Computed values

Calculations on TaNbO$_5$ (#62) with HSE06 yield a calculated band-gap energy of 3.75 eV.

Calculations on Hf9ZrInGa3C6Sb (P3m1) with r²SCAN yield an atomic volume of 16.3 Å³ per atom.

With LDA, we obtain for Ir$_9$Pt$_{12}$Cu$_2$Zn$_4$ (#162) a magnetization M of 0.00 μB per atom.

Calculations on LiCu$_{15}$B$_{16}$OSe$_{31}$ (#1) with r2SCANh yield an E$_{compound}$ − E$_{competing}$ phases of 32 meV atom⁻¹.

Calculations on TiTa$_2$Sn$_2$C$_2$ (#164) with r²SCAN yield a magnetization M of 0.00 μB per atom.

With r²SCAN, we obtain for Hf3Zn2N (Fd-3m) (remark: the magnetic order is undecided) a magnetization M of 0.12 μB per atom.

With r²SCAN, we obtain for the Sr$_{20}$Ge$_{11}$ (110) surface (#38) an adsorption energy of intact CH$_4$ (r²SCAN) of -0.15 eV.

With r2SCAN+U+rVV10, we obtain for the PdV$_2$O$_6$ (11$\bar{1}$) surface (#2) a surface energy of 0.79 J m⁻².

With r²SCAN, we obtain for Ti$_{10}$C$_9$Sb$_2$ (#166) a calculated band-gap energy of 0.00 eV.

With r²SCAN, we obtain for K2NaCuGeSi3 (Pmn21) a formation energy per atom of -0.11 eV per atom.

With r²SCAN, we obtain for Tc3Si (C2/m) a calculated band-gap energy of 0.00 eV.

Calculations on the Na$_3$Pr$_2$YO$_6$ (001) surface (#70) (against: Si) with r2SCAN+rVV10 (remark: 4f levels left out) yield an IE (semilocal DFT) of 4.50 eV and a semilocal electron affinity χ = E$_{vac}$ − E$_C$ of 0.22 eV.

Calculations on the CdSnBi$_2$ (103) surface (#122) with r2SCAN+rVV10 yield a surface energy of 0.49 J m⁻².

Calculations on La12OCl34 (Pm) with r²SCAN yield a ρ of 3.73 g/cm³, an E$_{compound}$ − E$_{competing}$ phases of 32 meV atom⁻¹ and a cohesive energy E$_c$ of 4.81 eV per atom.

Calculations on La$_5$Sc (#63) with LDA yield a formation energy per atom of 0.03 eV per atom.

Calculations on Li$_3$AgAu$_2$Ga$_6$O$_{12}$ (#162) with an optimally tuned hybrid with spin-orbit coupling yield a calculated band-gap energy of 2.70 eV.